An O atom (bonded to 2 In, 1 Ga and 1 Zn; to 1 In and 2 Ga without the defect; 2.39 Å from the defect) at an O vacancy holding one H (charge -1; as H on metal; the missing O was bonded to 1 In and 2 Ga; nearest metals Ga at 1.5 Å, Zn at 1.6 Å, Zn at 2.3 Å, Ga at 2.5 Å and Ga at 3.0 Å) in amorphous form of InGaZnO4 was studied in HSE06 on r2SCAN geometries (remark: such values missed their lab check; a learned potential made the glass; metals trap two of the electrons, and in HSE06 such forms are almost never as stable as charge +1), where its ¹⁷O quadrupole coupling constant (C_Q) equals -3.75 MHz.